Computed values

Compound  Symmetry  Functional  Interband ε2 (0.5 eV)  Interband ε2 (0.75 eV)  Interband ε2 (1 eV)  Interband ε2 (1.25 eV)  Interband ε2 (1.5 eV)  Interband ε2 (2 eV)
TmTl  Pm-3m  r2SCAN  17  35  47  37  28  25
Dy4Rh7Ge6  Im-3m  r2SCAN  63  25  15  15  22  29
LaIrAsO  P4/nmm  r2SCAN  0.46  3.6  4.8  5.6  6.4  4.7
Y3Pd2Zn  P4/mmm  r2SCAN  67  54  24  20  14  10